Crystal	Symmetry	Case	measured	Theory	Remark	Result
CuSnAs2	I-42d, No. 122	-	-	SevenNet-0 (machine-learned potential)	-	cell volume per atom 25.0 Å³ per atom
GaScIn2N4	Cmmm, No. 65	-	-	DFT (PBEsol)	without LO-TO splitting	highest phonon wavenumber at q = 0 (without LO–TO splitting) 620 cm⁻¹
NiAl4	R-3m	-	-	LAK	-	near-Fermi-level density of states (DOS, window half-width ≈ 0.2 eV) 0.349 states/eV per atom
InAl4N2P3	R3m, No. 160	-	-	PET-OMat-S (machine-learned potential)	-	lowest q = 0 optical phonon frequency ν_opt (minus sign if imaginary) 58.66 cm⁻¹
CaWF6	P312, No. 149	-	-	DFT (PBEsol)	doubtful: differences from other cells or methods may come from unequal k-meshes, smearings or other settings	lowest q = 0 optical phonon frequency ν_opt (minus sign if imaginary) 78.68 cm⁻¹
SrHfIr2Al	I-4m2, No. 119	-	-	DFT (LDA)	-	near-Fermi-level density of states (DOS, window half-width ≈ 0.2 eV) 0.494 states/eV per atom
Bi4Sb2S3	P-3m1, No. 164	-	-	r²SCAN+D3(BJ)	-	formation energy -0.19 eV/atom
ZrFe3Co2	Imm2	-	-	r²SCAN-L	-	near-Fermi-level density of states (DOS, window half-width ≈ 0.4 eV) 0.932 states/eV per atom; spin polarisation near the Fermi level -59.91 %; largest atomic spin magnetic moment 2.892 μB
MoAu5	Cmmm	-	-	DFT (PBEsol)	not the ground state	incompressibility 174 GPa
wurtzite-stannite CdCu2SiS4	-	on the lattice of MnCu2SiS4	-	DFT (r2SCAN)	-	lowest q = 0 optical phonon frequency ν_opt (minus sign if imaginary) 47.71 cm⁻¹
Ti3NbAl2	P-3m1	-	-	DFT (LDA)	-	formation energy -0.33 eV/atom
Sn4GeSi3	R3m, No. 160	+6.75% shear strain between [1-100] and [0001]	-	SevenNet-l3i5 (machine-learned potential)	-	energy relative to the unstrained structure 4.576 meV per atom; shear stress τ 0.861 GPa
GaAlO2	R-3m, No. 166	-1.2% uniaxial strain along [1-100]	-	AM05	-	cell volume per atom 10.3 Å³ per atom
ScInOSe2	P4/nmm, No. 129	-	-	hybrid DFT (HSE06)	-	calculated band gap 0.00 eV
SbGaF6	R-3, No. 148	-	-	DFT (PBEsol)	-	lowest q = 0 optical phonon frequency ν_opt (minus sign if imaginary) 94.24 cm⁻¹; mean clamped-ion dielectric constant 2.804; n_avg (long-wavelength limit, mean over directions) 1.675; extraordinary minus ordinary refractive index 0.019
Bi3Tl3Se2STe3	Cm	-	-	DFT (LDA)	-	formation energy -0.34 eV/atom
Mg2PbO4	Fd-3m, No. 227	-	-	DFT (PBEsol)	-	lowest q = 0 optical phonon frequency ν_opt (minus sign if imaginary) 103.9 cm⁻¹
MgSc2Te4	R-3m, No. 166	-	-	DD-RSH-CAM	-	calculated Eg (direct) 2.710 eV
wurtzite CdS	P63mc	+1.5% biaxial strain in the (11-20) plane, other dimensions held	unstrained CdS (hexagonal, P63mc): band gap 2.42 eV	TASK	-	calculated band gap 2.56 eV
InP (indium monophosphide)	-	+2.4% uniaxial strain along [110]	-	r²SCAN+D3(BJ)-ATM	-	energy relative to the unstrained structure 4.103 meV per atom; uniaxial stress σ (positive in tension) 2.133 GPa
MgHg3SSe2Te	Cm, No. 8	+2.4% biaxial strain in the (100) plane	-	DFT (r2SCAN)	-	unit-cell parameter a 8.668 Å; b-axis lattice constant 8.917 Å; c-axis lattice parameter 7.695 Å; ρ_calc 6.538 g cm⁻³; average nearest-neighbor distance 2.605 Å; d_min(Te–first shell) 2.806 Å
Co2NbSi2	I4/mmm, No. 139	+0.8% biaxial strain in the (100) plane	-	DFT (r2SCAN)	without LO-TO splitting	highest phonon wavenumber at q = 0 (without LO–TO splitting) 546 cm⁻¹
TaVNi6	Cmmm	-	-	optB88-vdW	-	near-Fermi-level density of states (DOS, window half-width ≈ 0.2 eV) 0.560 states/eV per atom
TlSiTe3	C2/m	-	-	r²SCAN+rVV10	-	cell volume per atom 32.3 Å³ per atom